Computed values

compound & space group & functional & result \\
\hline
ordered In0.75Ga0.25P & I-42m & r²SCAN+rVV10 & heat of formation -0.38 eV/atom \\
Sc3Al5O12 & Ia-3d & HSE06 & volume 9.9 Å3/atom \\